First-principles data

| Formula | Space group | System | Theory | Formation energy [eV] |
|---|---|---|---|---|
| In<sub>8</sub>TeS<sub>2</sub>Se<sub>5</sub> | P3m1 | neutral selenium vacancy (V<sub>Se</sub>) (site 5 of 5), 48-atom cell, from the pure elements | PET-OMat-S+D3(BJ) (machine-learned potential) | 2.23 |